When tetragonal CsInH4 (I-42m, #121) is calculated with r2SCAN, the magnetic moment is 0.00 μB/atom.